Simulation summary

When Cd2Ga2Se5 (P21) is calculated with r²SCAN, the formation energy E<sub>f</sub> of the most favorable swap defect between two different elements is 0.41 eV.